Calculated properties

optPBE-vdW gives Tl<sub>2</sub>SBr<sub>3</sub>Cl<sub>3</sub> (Fmm2) (remark: doubtful: the cell and its end members may not have kept one structure) a formation energy referenced to the Fm-3m phases of Tl<sub>2</sub>SCl<sub>6</sub> and Tl<sub>2</sub>SBr<sub>6</sub> of 3.237 meV atom⁻¹. r2SCAN+rVV10 predicts that BaAs<sub>2</sub>Te<sub>4</sub> (R-3m) has a formation enthalpy of -0.4 eV per atom. evGW0@r2SCAN predicts that CsI2 (C2/m) has a theoretical band gap of 3.5 eV. LDA gives Ca<sub>4</sub>Mg (I4/m) a volume of 36 Å³/atom. HISS gives La2AsTe (P4/mmm) an elastic Debye temperature θ<sub>D</sub> of 259.9 K. optB86b-vdW predicts that Co2Si (Fm-3m) (remark: doubtful) has a magnetic moment per atom of 0.1 μB/atom. PET-OMat-S (machine-learned potential) gives Ba<sub>2</sub>Ag (I4/mcm) a K<sub>0</sub> of 13 GPa. PET-OMAD-S (machine-learned potential) gives WVSiGe (Pmm2) a VRH shear modulus G of 75.13 GPa, a polycrystalline Young's modulus (Hill) of 199.2 GPa, a ν<sub>VRH</sub> of 0.326, an isotropic aggregate V<sub>P</sub> of 5.471 km s⁻¹, a shear sound speed (polycrystalline) of 2.780 km s⁻¹ and an elastic Debye temperature θ<sub>D</sub> of 381.9 K.